Q: What does r2SCAN give for AlFeHf (#189)?
A: The NN Fe–Al separation is 2.46 Å and the NN Hf–Fe separation is 2.72 Å.

Q: What does r2SCAN give for Cu₄ErPd (#216)?
A: The Cu–Cu nearest-neighbor distance is 2.45 Å, the NN Er–Cu separation is 2.89 Å and the NN Pd–Cu separation is 2.89 Å.

Task: estimate the r2SCAN result for CuZnF5 (C2/c).
Answer: NN Cu–F separation 1.87 Å and NN Zn–F separation 1.90 Å

Task: estimate the r2SCAN result for CaCs₃Cu₂F₉ (#164).
Answer: NN Cu–F separation 2.06 Å, NN Ca–F separation 2.28 Å and NN Cs–F separation 3.01 Å

Q: What does r2SCAN give for Ba₂Cu₂IrO₆ (#166)?
A: The NN Cu–O separation is 1.86 Å, the NN Ir–O separation is 1.97 Å and the NN Ba–O separation is 2.74 Å.

Q: What does r2SCAN give for Sc2MgPt3 (P4/mmm)?
A: The NN Mg–Pt separation is 2.79 Å and the NN Sc–Pt separation is 2.79 Å.

Task: estimate the r2SCAN result for Y2MgRhO6 (R3).
Answer: NN Rh–O separation 2.00 Å, NN Mg–O separation 2.02 Å and NN Y–O separation 2.23 Å

Q: What does r2SCAN give for Co4Ir5 (Immm)?
A: The NN Co–Ir separation is 2.57 Å and the Ir–Ir nearest-neighbor distance is 2.60 Å.

Q: What does r2SCAN give for ordered Sr₀.₅Ca₀.₅Mg₂ (#216)?
A: The Mg–Mg nearest-neighbor distance is 3.16 Å, the NN Ca–Mg separation is 3.71 Å and the NN Sr–Mg separation is 3.71 Å.

Task: estimate the r²SCAN+rVV10 result for PdRb₂Se₁₆ (#117).
Answer: Se–Se nearest-neighbor distance 2.36 Å, NN Pd–Se separation 2.44 Å, NN Rb–Pd separation 3.44 Å and NN Rb–Se separation 3.86 Å

Task: estimate the r2SCAN result for BeN₃SrU (#11).
Answer: NN Be–N separation 1.67 Å, NN U–N separation 2.22 Å and NN Sr–N separation 2.70 Å

Task: estimate the r²SCAN+rVV10 result for ordered FrBr₀.₄Cl₀.₆ (#12).
Answer: NN Fr–Cl separation 3.39 Å and NN Fr–Br separation 3.76 Å